DFT results

DFT (r2SCAN) gives an O atom (bonded to 3 In and 1 Zn; 3.14 Å from the defect) at an O vacancy holding one H (charge -1; as H on metal; the missing O was bonded to 1 In, 1 Ga and 1 Zn; nearest metals Zn at 1.6 Å, In at 2.0 Å, Ga at 2.5 Å, Zn at 3.1 Å and Zn at 3.5 Å) in amorphous InGaZnO4 generated with a cooling rate of 270 K/ps (remark: not checked against measurements; a learned potential made the glass; it may ionize in a larger cell; metals trap two of the electrons, and in HSE06 such forms are almost never as stable as charge +1; includes a lasting rearrangement of the glass; without the cell's charged background, about 0.2 eV higher per unit of positive charge; with the core hole its sign may differ) an initial-state O 1s binding energy relative to the average for oxygen in the defect-free film of 0.35 eV and an initial-state oxygen 1s core-electron binding energy minus that of the same atom without the defect of -0.03 eV. r²SCAN on HSE06 geometries predicts that interstitial H (H_i) in rutile (TiO2) (charge 0, spin 1/2, about C1 symmetry, nucleus: Ti with 6 O at 1.91 to 2.00 Å, 3.5 Å from the atom with the most spin) (remark: not checked against measurements; the sign means little, as η is near 1) has an e²qQ/h of ⁴⁷Ti of -12.0 MHz. DD-PBE0 on r²SCAN geometries predicts that an interstitial Ba in fluorinated silica glass (SiOF) containing 7% F (defect charge +2, EF at mid-gap, mean over cells (lowest-energy site in each)) (remark: not checked against measurements; the glass is a bond-switching model) has a solution energy referenced to the isolated Ba atom of -5.84 eV. B2GP-PLYP-D3(BJ)//ωB97X-D3(BJ) predicts that gaseous CoMe(CO)2 (name: dicarbonyl(methyl)cobalt) (remark: not checked against measurements) has a vertical ionization energy of 8.28 eV, an EA_vert of 0.71 eV, an AEA of 1.00 eV and an anion vertical electron detachment energy (VEDE) of 1.12 eV. DFT (r2SCAN) predicts that the fcc Cu(111) junction with an Si areal density of 3 × 10¹⁸ m⁻² between the two Cu leads (sequence given from the bottom, parallel close-packed rows, twinned leads) (remark: an idealized interface) has a Bader charge per area on the Si (positive = electron loss) of 0.2 e/nm². optB88-vdW//rev-vdW-DF2 predicts that IrF6 adsorbed on F-precovered Ir(111) with 9.7 F atoms per nm² (in-plane cell area 1.03 nm²) (remark: the same calculation in rev-vdW-DF2 missed its lab check on clean surfaces) has an adsorption energy ΔE_ads (exothermic negative) of -2.42 eV and an E_ads − E_ads(clean surface), positive if weaker of 0.11 eV. CCSD(T)//ωB97X-D3(BJ) gives gaseous AlMe2(CF3) (name: dimethyl(trifluoromethyl)aluminium) (remark: not checked against measurements) an AEA of 0.71 eV and an anion vertical electron detachment energy (VEDE) of 1.58 eV. r²SCAN + transition-state theory with a kT/h prefactor gives near-interface regular Si-Si bond in Si4O5N2 on Si(001) (1.0 Å into the Si from interface 1, total charge 0, reaction: Si-Si + HF → Si-F + H-Si) (remark: one path at one site in one model; not checked against measurements) a lg(kf/s⁻¹), ZPE-corrected, at 125 °C of -1.9, a lg(kf/s⁻¹), ZPE-corrected, at 400 °C of 4.4, a log10(k_rev/s⁻¹) with zero-point energy correction at 125 °C of -10.0 and a log10(k_rev/s⁻¹) with zero-point energy correction at 400 °C of -0.4. transition-state theory on HSE06-D3(BJ)//r²SCAN+rVV10 gives the reaction O-H* + AsH3 → O-AsH2* + H2 on amorphous SiO2 with 4.1 OH per nm² (1.45 nm² cell, gas at 10 Pa) (remark: r2SCAN+rVV10 missed its lab check on sticking probabilities; one patch of a glass that a learned potential made; the slab has a lower form; with estimated vibrations) an Arrhenius activation energy of the reaction from the adsorbed state at 250 °C of 2.79 eV, a log10 of the surface reaction rate constant relative to the adsorbed state, k in s⁻¹, T = 250 °C of -14.9, a lg(k_rev/s⁻¹), T = 250 °C of -6.0 and a decadic logarithm of the reaction probability per incident molecule at 250 °C of -25.5. HSE06-D3(BJ)//r²SCAN+rVV10 gives an inhibitor layer of butanoic acid (bound by nPrCOOH + OH* → C4H7O2* + H2O) on a-HfO2 (6.7 OH/nm²) (A = 1.19 nm² per cell) (remark: r2SCAN+rVV10 missed its lab check on layers' densities and losses; one patch of a glass that a learned potential made) a reaction energy per added molecule from 0 to 0.8 per nm² of -0.71 eV, a reaction energy per added molecule from 0.8 to 1.7 per nm² of -0.69 eV, a reaction energy per added molecule from 1.7 to 2.5 per nm² of -1.04 eV, a reaction energy per added molecule from 2.5 to 3.3 per nm² of -1.14 eV, a reaction energy per added molecule from 3.3 to 4.2 per nm² of -0.36 eV and a reaction energy per added molecule from 4.2 to 5 per nm² of -0.22 eV. transition-state theory on optB88-vdW//r²SCAN+rVV10 gives H2O adsorbed on a full inhibitor layer of acetylacetone (enol) (bound by Hacac + NH2* → C5H7O2* + NH3; 3.4 per nm²) on amorphous Si3N4 with 4.3×10¹⁴ cm⁻² NH2 and 4.3×10¹⁴ cm⁻² NH (A = 1.16 nm² per cell) (remark: r2SCAN+rVV10 missed its lab check on layers' densities and losses; one patch of a glass that a learned potential made; the slab has a lower form) an Arrhenius activation energy of molecular desorption at 250 °C of 0.27 eV, a log10[k_des,mol (s⁻¹)] at 150 °C of 12.1 and a log10[k_des,mol (s⁻¹)] at 250 °C of 12.7. DFT (PBEsol) predicts that polar orthorhombic HfO2 (space group 29) with a cation-site Sn fraction of 6.25% (zero stress, one Hf30Sn2O64 SQS supercell, best unconstrained minimum-energy path found for switching 32 f.u.) (remark: not checked against measurements) has a polarization reversal barrier of 59.8 meV per formula unit. DFT (PBEsol) predicts that non-polar orthorhombic (Pbcn) Hf0.5Zr0.5O2 with Gd on 6.25% of the cation sites and Ta on 6.25% of the cation sites (stress-free, one quasi-random Hf14Zr14Gd2Ta2O64 cell) (remark: not checked against measurements) has a shortest lattice parameter of the pseudocubic cell of 4.969 Å, an intermediate pseudocubic lattice constant of 5.201 Å and a longest edge of the pseudocubic cell of 5.696 Å. DFT (r2SCAN) gives a-In-Ga-Zn-O (In:Ga:Zn = 2:1:3) containing an H_i defect (charge state +1, H forms a hydroxyl on an O with three Zn neighbours (2.01, 2.02, 2.04 Å), nearest other O 1.95 Å from H) (remark: a learned potential made the glass; this method's wavenumbers just missed their lab check) a harmonic O–H bond-stretching wavenumber of 3458 cm-1, an O–H distance of 0.979 Å and a Bader atomic charge of H of 0.61 e. a mean-field microkinetic model on optB88-vdW//rev-vdW-DF2 (worse than guessing on published processes) predicts that thermal atomic layer deposition of ruthenium on Ru(10-15) using sequential pulses of bis(ethylcyclopentadienyl)ruthenium, O2 and H2 (doses: 10 Pa for 2 s then 100 Pa for 10 s then 100 Pa for 10 s, with 5 s purges) (remark: this model missed its lab check; every site acts as a step edge in the model; the precursor already loosens a ligand as it lands; the model has no sink for the precursor's carbon, so any that stays limits growth; self-limited growth) has a net GPC (Ru, 200 °C) of 1.5 atoms/nm², a net GPC (Ru, 300 °C) of 1.5 atoms/nm² and a net GPC (Ru, 400 °C) of 1.2 atoms/nm². PBEsol ΔSCF on HSE06 geometries gives the mean line of the regular O atoms inside the amorphous HfO2 in a stack of HfO2/SiO2/Si(110) (remark: one small model of the interface; includes this model's interface dipole) a shift in oxygen 1s binding energy from the average for atoms inside the amorphous SiO2 layer atop the channel of -1.64 eV.